Calculated properties

crystal & symmetry & system & theory & result \\
\hline
baddeleyite (ZrO$_{2}$) & - & ($\mathrm{N_{O}}$ + $\mathrm{Al_{Zr}}$) complex, defect charge +2, O site with CN = 3, C1 point symmetry & HSE06 at r2SCAN's lattice & mean separation of the defect's nitrogen atom from 2 neighbouring oxygen atoms 1.418 angstrom; mean separation of the defect's aluminum atom from 3 neighbouring oxygen atoms 1.867 angstrom \\
HfZrO$_{4}$ & #7 & ($\mathrm{Y_{Hf}}$ + $\mathrm{N_{O}}$) complex, C1-symmetry defect of charge +2 at a 3-fold coordinated oxygen site, polar orthorhombic structure with alternating (001) layers of hafnium and zirconium & PBEsol at r2SCAN's lattice & mean separation of the defect's nitrogen atom from 2 neighbouring oxygen atoms 1.456 angstrom \\